Calculated properties

Formula; Space group; System; Functional; Remark; Result
orthorhombic Mn2Co3Al; Cmmm, orthorhombic; biaxially strained by +0.75% in the (100) plane; GGA-PBEsol; -; net magnetization 1.3 μB per atom
monoclinic NiCuAg3; Cm, monoclinic; -; SCAN; doubtful: it includes the strain energy of another functional's geometry; NiCu4–NiAg4 mixing energy (I4/m endmembers as reference) 59.25 meV per atom